r²SCAN+rVV10 predicts that a surface Pd atom (bonded to 9 Pd, and to Si of the adsorbate; level with the adsorbate-free surface's top heavy atom; one of 2 alike) beside reacted SiH2I2 (split into SiH (on Pd), H (on Pd) and 2 × I (on Pd)) on bare Pd(111) slab (coverage 0.95 × 10¹⁴ cm⁻²) (remark: other products may be lower) has a shortest Pd–Pd bond length of 2.70 Å, a max. Pd-Pd bond distance of 2.87 Å and a Pd–Si bond length to the adsorbate of 2.24 Å.